Computed values

| crystal | space group | system | method | result | experimental value |
|---|---|---|---|---|---|
| CoSbTe | #198 | - | r2SCAN | distance to the convex hull 43 meV per atom; E$_{coh}$ 3.32 eV/atom; mass density 8.39 g/cm³; formation energy with SOC -0.130 eV/atom | CoSbTe (marcasite type, Pnnm): density = 8.11 g/cm³ (298 K, X-ray density) |
| CsRuH$_{2}$F$_{8}$ | #12 | Mössbauer hyperfine parameters of 99Ru | r2SCAN | ruthenium isomer shift referenced to metallic ruthenium 0.08 mm/s; ruthenium nuclear quadrupole coupling e²Qq 0.28 mm/s; electric field gradient (EFG) V$_{zz}$ at ruthenium nuclei 3.65 ×10²¹ V/m²; η of the EFG at Ru 0.33 | - |
| Y$_{8}$CuAs$_{3}$Te$_{4}$ | #166 | - | r²SCAN+rVV10 | V/N 26.6 Å³/atom | - |
| ordered Ba$_{0.5}$Sr$_{0.5}$Ge$_{2}$ | #71 | - | r2SCAN | formation enthalpy -0.51 eV/atom | - |